Compound, Case, Theory, Remark, Result
the gas-phase reaction W(NEt2)5 → W(NHEt)(NEt2)4 + C2H4, -, ωB97M(2)//PBE0-D3(BJ), not checked against measurements, 298 K reaction enthalpy 45.8 kJ/mol
gas-phase reaction BiH2(iBu) → BiH + isobutane, -, ωB97M(2)//PBE0-D3(BJ), not checked against measurements; spin-orbit coupling is treated only roughly, 298 K reaction enthalpy -23.4 kJ/mol
gas-phase reaction WF5 → WF4 + F, -, optB88-vdW//PBE0-D3(BJ), -, ΔH_r(T = 298 K) 469.3 kJ/mol
gas-phase reaction Hf(N(CH3)2)3Cp + cyclo[NHSiH2NHSiH2] → Hf(cyclo[NSiH2NHSiH2])(N(CH3)2)2Cp + HN(CH3)2, second reactant: a molecular model of a silazane ring of two Si; surface modeled: silicon nitride, r2SCAN-D4//ωB97X-D3(BJ), not checked against measurements; a structure keeps a stray imaginary mode, ΔH_r(T = 298 K) -38.5 kJ/mol
gas-phase reaction Al(CH3)2I → Al(CH3)2 + I, -, RPBE//PBE0-D3(BJ), not checked against measurements, ΔH_r(T = 298 K) 323.3 kJ/mol
gas-phase reaction Nb(NEtMe)5 + H2O → Nb(NEtMe)4(OH) + HNEtMe, -, r2SCAN-D4//PBE0-D3(BJ), not checked against measurements, 298 K reaction enthalpy -54.0 kJ/mol
gas-phase reaction CuCl → Cu + Cl, -, RPBE//PBE0-D3(BJ), -, ΔH_r(T = 298 K) 344.1 kJ/mol
the gas-phase reaction Ni(Me-amd)2 → Ni(Me-amd) + Me-amd, "Me-amd: N,N'-dimethylacetamidinate", PBE0-D3(BJ), not checked against measurements, "ΔH_r(T = 298 K) 343.9 kJ/mol; ΔS_rxn (298 K, 1 bar) 208 J/(mol K)"
gas-phase reaction GaH2(NEt2) → GaH + HNEt2, -, ωB97M-V//PBE0-D3(BJ), not checked against measurements, 298 K reaction enthalpy 103.5 kJ/mol; Gibbs free energy of reaction at 298 K and 1 bar 60 kJ/mol; Gibbs free energy of reaction at 500 K and 1 bar 30 kJ/mol; Gibbs free energy of reaction at 700 K and 1 bar 1 kJ/mol
gas-phase reaction VBr4 + NH3 → VBr3(NH2) + HBr, -, PBE0-D3(BJ), not checked against measurements, 298 K reaction enthalpy 38.4 kJ/mol; ΔS_rxn at 298 K and 1 bar 21 J/(mol K)
the gas-phase reaction TaEt5 + NH3 → TaEt4(NH2) + C2H6, -, PBE0-D3(BJ), not checked against measurements, 298 K reaction enthalpy -110.3 kJ/mol; ΔS_rxn at 298 K and 1 bar 27 J/(mol K)
gas-phase reaction Co(Me-amd)2 → Co + CH3NC(CH3)N(CH3)N(CH3)C(CH3)NCH3, "Me-amd: N,N'-dimethylacetamidinate", ωB97M(2)//PBE0-D3(BJ), not checked against measurements; a ground state's spin is unsure, ΔH_r(T = 298 K) 444.2 kJ/mol
insertion SiCl4(g) + SiH2(g) → SiH2ClSiCl3(g), -, r2SCAN-D4//ωB97X-D3(BJ), -, ΔH_r(T = 298 K) -247.3 kJ/mol
gas-phase reaction CH3CH(CH3)NCHCHNC(CH2)CH3 → CH3C(CH2)NCHCHNH + CH3CHCH2, -, ωB97M(2)//PBE0-D3(BJ), not checked against measurements, ΔH_r(T = 298 K) 97.7 kJ/mol
gas-phase reaction Al(CH3)ClF → AlCl + CH3F, -, ωB97M(2)//PBE0-D3(BJ), not checked against measurements, ΔH_r(T = 298 K) 334.2 kJ/mol
gas-phase reaction HfBr3 → HfBr2 + Br, -, CCSD(T)//PBE0-D3(BJ), not checked against measurements, ΔH_r(T = 298 K) 425.1 kJ/mol
gas-phase reaction cyclo[CH(CH(CH3)2)CH2CH2CH(CH3)CH2CH2] → cyclo[CH(CH3)CH2CH2CHCH2CH2] + CH3CHCH3, -, r2SCAN-D4//PBE0-D3(BJ), not checked against measurements, ΔH_r(T = 298 K) 299.3 kJ/mol
gas-phase reaction As(OiPr)3 + H2O → As(OH)(OiPr)2 + iPrOH, -, r2SCAN-D4//PBE0-D3(BJ), not checked against measurements, 298 K reaction enthalpy 3.2 kJ/mol
gas-phase reaction MoF6 + Si(OH)(NH2)3 → Mo(OSi(NH2)3)F5 + HF, second reactant: a molecular model of a silanol on nitride; surface modeled: silicon nitride, PBE0-D3(BJ)//ωB97X-D3(BJ), not checked against measurements, ΔH_r(T = 298 K) -44.1 kJ/mol
gas-phase reaction SiBrI3 → SiBrI2 + I, -, optB88-vdW//PBE0-D3(BJ), -, ΔH_r(T = 298 K) 251.9 kJ/mol
gas-phase reaction HfCp2Cl2 + SiF(OH)(OSiH3)2 → Hf(OSiF(OSiH3)2)CpCl2 + CpH, second reactant: a molecular model of a silanol beside a fluoride; surface modeled: silica, PW6B95-D3(BJ)//ωB97X-D3(BJ), not checked against measurements, ΔH_r(T = 298 K) -15.1 kJ/mol
gas-phase reaction SiH3N(CH3)2 → SiH3NCH3 + CH3, -, ωB97M(2)//PBE0-D3(BJ), not checked against measurements, ΔH_r(T = 298 K) 362.2 kJ/mol
gas-phase HCl activation by IrCl(CO)2 through oxidative addition to yield IrHCl2(CO)2, -, ωB97M-V//ωB97X-D3(BJ), this method missed its lab check on transition metals' reaction enthalpies, ΔH_r(T = 298 K) -99.3 kJ/mol; ΔG_r at 1 bar and 100 °C -42.3 kJ/mol; ΔG_r at 1 bar and 200 °C -26.9 kJ/mol; ΔG_r at 1 bar and 300 °C -11.7 kJ/mol; ΔG_r at 1 bar and 400 °C 3.4 kJ/mol
gas-phase reaction C6H5NH2 + SiH(OSiH3)3 → H2 + Si(OSiH3)3(NHC6H5), second reactant: a molecular model of a hydride; surface modeled: silica, PW6B95-D3(BJ)//ωB97X-D3(BJ), not checked against measurements, ΔH_r(T = 298 K) -71.8 kJ/mol